* AcHfN$_2$ (space group #166): r2SCAN density 11.83 g cm⁻³, signed distance to the hull of all other phases (positive above) 52 meV atom⁻¹, cohesive energy per atom 6.42 eV atom⁻¹, DOS at the Fermi level 0.26 per eV per atom
* YAc3 (space group Pm-3m), (110) surface: PBE E$_{vac}$ − E$_F$ 2.9 eV
* AcB$_2$Ru$_2$ (space group #139): r2SCAN density 8.83 g cm⁻³, cohesive energy per atom 6.19 eV atom⁻¹, DOS at the Fermi level 0.49 per eV per atom
* CdO$_4$S (space group #82): r2SCAN enthalpy of formation -1.5 eV atom⁻¹ [experimental value: CdO4S (Pmn21): formation enthalpy = -935 kJ/mol (298 K)]
* Al$_8$CaCr$_4$ (space group #139): r2SCAN maximum local moment m$_{max}$ 3.01 Bohr magnetons, magnetization 0.00 T, absolute spin polarisation at the Fermi level 0.0 %, energy of the lowest non-ferromagnetic order relative to the ferromagnetic state -419 meV per magnetic atom
* zinc blende MgSe (space group #216): the study of doping limits (r²SCAN+rVV10, against HSE06's band edges) E$_F$ − E$_V$ at the p-type doping limit 0.36 eV, depth of the n-type pinning level below the bottom of the conduction band -0.71 eV
* SiO2: α-quartz with 1 B, 2 O and 1 H added, structure 5ce4b1: PBEsol total energy change from the initial state -0.17 eV
* hcp Al (space group P63/mmc): r2SCAN density 2.80 g cm⁻³, signed distance to the hull of all other phases (positive above) 39 meV atom⁻¹, cohesive energy per atom 3.55 eV atom⁻¹, DOS at the Fermi level 0.39 per eV per atom [experimental value: Al (Fm-3m): cohesive energy = 330 kJ/mol; Al (fcc, Fm-3m): density = 2.7 g/cm³]